We ran r²SCAN+rVV10 with HSE06 band edges on cubic CsF (100)/hexagonal WSe2 (0001) and found that its valence band offset of CsF with respect to WSe2 is -1.73 eV and its conduction band offset of CsF with respect to WSe2 is 4.20 eV. We ran r²SCAN+rVV10 on an orthorhombic Sr3As4 (010)/cubic Si (111) stack, lattice match 3 and found that its shortest nearest-neighbor distance across the interface is 2.37 Å. We ran r2SCAN on a Ca/CdTe (001) Schottky contact and found that its interfacial energy σ is -3.44 J m-2. We ran HSE06+SOC on the GaAs0.9375P0.0625/Ge heterojunction, strained to Ge (110) (remark: this method failed a lab check: barrier for electrons) and found that its conduction band offset of Ge with respect to GaAs0.9375P0.0625 is -0.0304 eV. We ran HSE06+SOC on In0.25Al0.6875Ga0.0625P/AlP on GaP(001) and found that its conduction band offset of AlP with respect to In0.25Al0.6875Ga0.0625P is -0.117 eV, its valence band offset of In0.25Al0.6875Ga0.0625P with respect to AlP is 0.295 eV, its computed energy gap of In0.25Al0.6875Ga0.0625P is 2.03 eV and its computed energy gap of AlP is 2.20 eV. When a HfO2 (010) [Pbca]/triclinic HfZrO4 (001) [baddeleyite (001)] stack is calculated with r²SCAN+rVV10, the work per unit area to separate the interface into two free surfaces is 3.34 J m-2, the shortest nearest-neighbor distance across the interface is 2.02 Å and the interfacial dipole is -0.0940 eV. When a cubic TmTl (110)/cubic HoTl (110) stack is calculated with r²SCAN+rVV10, the work per unit area to separate the interface into two free surfaces is 2.06 J m-2, the shortest nearest-neighbor distance across the interface is 3.22 Å and the work function difference (TmTl minus HoTl) is 0.0567 eV. We ran r²SCAN+rVV10 on an orthorhombic NiSb2 (110)/monoclinic CoGe (001) stack and found that its shortest nearest-neighbor distance across the interface is 2.39 Å. When the Mg (0001)/TiN (110) (rock salt structure) interface is calculated with r²SCAN+rVV10, the reversible work per unit area to separate the interface into two free surfaces is 2.23 J m-2, the Wad (capped at 2γ_metal) is 1.33 J m-2, the angle of contact is 0 deg and the equilibrium interfacial distance d0 is 1.91 Å. We ran r²SCAN+rVV10 with HSE06 band edges on cubic GeTe (100)/cubic Ge (110), lattice match 3 and found that its valence band offset of GeTe with respect to Ge is -0.139 eV and its conduction band offset of GeTe with respect to Ge is -0.528 eV. We ran r²SCAN+rVV10 on a hexagonal C (0001)/cubic SnF3 (100) stack and found that its shortest nearest-neighbor distance across the interface is 2.80 Å and its interfacial dipole is -0.350 eV. We ran r²SCAN+rVV10 with HSE06 band edges on Pmn21 Cu2ZnSiS4(110) on Fm-3m PbSe(100) and found that its valence band offset of Cu2ZnSiS4 with respect to PbSe is -0.255 eV and its conduction band offset of Cu2ZnSiS4 with respect to PbSe is 2.13 eV. When an orthorhombic PtSi (101)/hexagonal WC (10-11) stack is calculated with r²SCAN+rVV10, the work per unit area to separate the interface into two free surfaces is 3.44 J m-2, the shortest nearest-neighbor distance across the interface is 2.06 Å and the work function difference (PtSi minus WC) is 0.911 eV. When a cubic Pd (100)/SnSe (010) [Cmcm] stack is calculated with r²SCAN+rVV10 (remark: this method failed a lab check: work of separation), the work per unit area to separate the interface into two free surfaces is 1.90 J m-2. We ran r²SCAN+rVV10 on an orthorhombic CaSO4 (100)/orthorhombic Ag3PS4 (100) stack and found that its work per unit area to separate the interface into two free surfaces is 0.425 J m-2, its shortest nearest-neighbor distance across the interface is 2.49 Å and its interfacial dipole is -0.188 eV. We ran a dielectric-dependent hybrid+SOC on β-Al1.5In0.5O3/β-Ga2O3 on β-Ga2O3(−201) (remark: this method failed a lab check: barrier for holes) and found that its valence band offset of β-Al1.5In0.5O3 with respect to β-Ga2O3 is -0.0474 eV.